First-principles data

At the harmonic transition-state theory on rev-vdW-DF2 level, the reaction Ru(CH2CHCHCH2)(PhEt)* → Ru(CH2CHCHCH)(PhEt)* + H* on Ru(0001) precovered with 0.6 PhEt per nm² (1.59 nm² cell, PhEt: ethylbenzene) (remark: this method missed its lab check on clean surfaces' barriers; a bond is so stretched that an adsorbate may be little more than its pieces; may be too fast, as any rise to the separated fragments isn't counted) shows a 200 °C forward rate constant, log10(k/s⁻¹) of 11.3, a 300 °C forward rate constant, log10(k/s⁻¹) of 11.5 and a 400 °C forward rate constant, log10(k/s⁻¹) of 11.6.